At the r2SCAN+rVV10 level, monoclinic MgGe2Se5 (P21) shows a volume of 25.7 Å³ per atom.
According to DFT-r2SCAN, hexagonal molybdenum dinitride (MoN2) (P63/mmc) has a volume of 9.4 Å³ per atom.
At the DFT-r2SCAN level, Y3ZrP4 (R-3m) shows a volume of 21.6 Å³ per atom.
At the r2SCAN+rVV10 level, trigonal HfSnWSe6 (P3m1) shows a volume of 23.8 Å³ per atom.
According to r2SCAN+rVV10, tetragonal Fe2AlSb (P4/mmm) has a volume of 13.9 Å³ per atom.
According to r2SCAN+rVV10, rhombohedral Sc3TiMnP5 (R3m) has a volume of 17.1 Å³ per atom.
According to r2SCAN+U, Sr3NiO4 (Pmmm) has a volume of 14.9 Å³ per atom.
According to DFT-r2SCAN, tetragonal Sr3LaScN4 (P4mm) has a volume of 19.5 Å³ per atom.